Computed values

When GaN covered by a-Ti0.7Si0.3O1.22N0.52 is calculated with r²SCAN with hybrid band edges (remark: a learned potential made the glass; this method failed a lab check: barrier for electrons), the electron tunneling barrier is 0.591 eV.
We ran r²SCAN with HSE06 band edges on VIr on an AlAs(001) substrate (remark: this method failed its lab check) and found that its n-type barrier height is 0.74 eV and its p-type barrier height is 1.25 eV.
We ran r²SCAN+rVV10 on the cubic TaN(100)/Ca(100) interface and found that its work of separation is 1.39 J m⁻², its shortest nearest-neighbor distance across the interface is 2.38 Å and its work function of TaN minus that of Ca is 0.25 eV.
When the Pt2Si(101)/Ru(0001) interface is calculated with r²SCAN+rVV10, the work of separation is 3.45 J m⁻², the shortest nearest-neighbor distance across the interface is 2.55 Å and the work function of Pt2Si minus that of Ru is 0.05 eV.
When the a-HfO2–AuW interface is calculated with r²SCAN (remark: a learned potential made the glass), the work function of the separated electrode is 4.584 eV and the ideal work of separation with unrelaxed surfaces is 0.936 J m⁻².
When the CeO2(111)/Bi2GeTe4(0001) interface is calculated with r²SCAN+rVV10, the work of separation is 0.30 J m⁻², the shortest nearest-neighbor distance across the interface is 3.09 Å and the interface dipole potential is 0.09 eV.
When the Cr(111)/Ba4As2O(001) interface is calculated with r²SCAN+rVV10 (remark: this method failed a lab check: work of separation), the work of separation is 1.30 J m⁻².
When Hf3Ti on amorphous HfO2 is calculated with r²SCAN with HSE06 band edges (remark: a learned potential made the glass; doubtful), the p-type barrier height is 4.254 eV.
When Sn4As3 on a 6H-SiC(000-1) substrate is calculated with r²SCAN, the interfacial energy γ is 1.52 J m⁻².
When a MgSiAs2(101)/AgAlSe2(101) junction, lattice match 3 is calculated with r²SCAN+rVV10 with HSE06 band edges (remark: this method missed its lab check), the valence band offset of MgSiAs2 with respect to AgAlSe2 is 0.15 eV and the conduction band offset of MgSiAs2 with respect to AgAlSe2 is -0.41 eV.
When the interface of GaAs0.1875Sb0.8125 with InAs0.9375Sb0.0625 on GaSb(001) is calculated with HSE06 + spin-orbit coupling, the conduction band offset of InAs0.9375Sb0.0625 with respect to GaAs0.1875Sb0.8125 is -0.625 eV, the valence band offset of GaAs0.1875Sb0.8125 with respect to InAs0.9375Sb0.0625 is 0.462 eV, the computed band gap Eg of GaAs0.1875Sb0.8125 is 0.371 eV and the computed band gap Eg of InAs0.9375Sb0.0625 is 0.208 eV.
We ran r²SCAN on ZrGe2 on a ZnTe(001) substrate and found that its interfacial energy γ is 0.44 J m⁻².
When R-3m Sb(0001) on P21/c La2SiO5(100) is calculated with r²SCAN+rVV10, the shortest nearest-neighbor distance across the interface is 2.99 Å and the interface dipole potential is 0.72 eV.
We ran r²SCAN+rVV10 on the FeSn(0001)/LaZn5(0001) interface and found that its work of separation is 3.26 J m⁻², its shortest nearest-neighbor distance across the interface is 2.53 Å and its work function of FeSn minus that of LaZn5 is 0.06 eV.
We ran r²SCAN on MgAu on a BAs(001) substrate and found that its interfacial energy γ is 0.53 J m⁻².
We ran r²SCAN+rVV10 on the CoSi(110)/SrO(100) interface and found that its shortest nearest-neighbor distance across the interface is 1.72 Å and its interface dipole potential is 3.16 eV.
When TiN(001) on N-ended MoN(11−20) (δ-MoN structure) is calculated with r²SCAN+rVV10, the work of separation is 1.54 J m⁻², the work of adhesion (capped at twice the metal surface energy) is 1.54 J m⁻² and the equilibrium interfacial distance d0 is 2.24 Å.
When a Ca3WO6(010)/OsSb2(110) junction is calculated with r²SCAN+rVV10 with HSE06 band edges, the valence band offset of Ca3WO6 with respect to OsSb2 is -2.71 eV and the conduction band offset of Ca3WO6 with respect to OsSb2 is 1.02 eV.
When TiS on CdZnTe2(001) is calculated with r²SCAN with HSE06 band edges (remark: this method failed its lab check), the n-type barrier height is 0.65 eV and the p-type barrier height is 0.83 eV.
We ran r²SCAN with HSE06 band edges on Sc3CoC4 on an AlGaAs2(110) substrate (remark: this method failed its lab check) and found that its n-type barrier height is 0.59 eV and its p-type barrier height is 1.15 eV.
When largely disordered Sr on amorphous HfO2 with 7 O/nm² between them is calculated with r²SCAN with HSE06 band edges (remark: a learned potential made the glass; doubtful), the p-type barrier height is 4.583 eV.
We ran r²SCAN+rVV10 on the WSe2(0001)/Tb2O2Te(101) interface and found that its work of separation is 0.47 J m⁻², its shortest nearest-neighbor distance across the interface is 3.09 Å and its interface dipole potential is 0.93 eV.
When GaSb covered by a-Hf0.6Al0.4O1.8 is calculated with dielectric-dependent PBE0 (remark: a learned potential made the glass; this method failed its lab check), the computed dielectric film band gap (Eg) is 6.581 eV.
We ran r²SCAN+rVV10 with HSE06 band edges on an InS(101)/Na2PtO2(011) junction and found that its valence band offset of InS with respect to Na2PtO2 is -0.90 eV and its conduction band offset of InS with respect to Na2PtO2 is -2.20 eV.